Calculations on BaTiO3 (perovskite, 8 f.u. cell, 2 Ca in place of Ba, 2 Zr in place of Ti) (one quasirandom supercell, relaxed to zero stress, Cm, pseudocubic axes chosen so that a ≤ b ≤ c) with LDA (remark: the same calculation in r2SCAN+rVV10 missed its lab check; the cell is polar, so this may be a frozen ferroelectric's response) yield a soft-mode frequency along a of 55 cm-1, a soft-mode frequency along b of 55 cm-1, a soft-mode frequency along c of 171 cm-1, a soft-mode share of the ionic permittivity along a of 0.16, a soft-mode share of the ionic permittivity along b of 0.16 and a soft-mode share of the ionic permittivity along c of 0.15.